Calculated properties

DFT-LDA run on Zn2TiGeO6 [R3] (remark: doubtful: it includes the strain energy of another functional's geometry) finished: energy of mixing from ZnTiO3 and ZnGeO3 in the R3c structure = -7.106 meV/atom